oxygen interstitial defect in amorphous In-Ga-Zn oxide of metal composition In:Ga:Zn = 3:1:1; HISS (remark: a learned potential made the glass; not checked against measurements, and a related check on crystals missed); standard deviation over sites of the transition level (0/-2): 0.25 eV; standard deviation over sites of the transition level above valence band (0/-2): 0.23 eV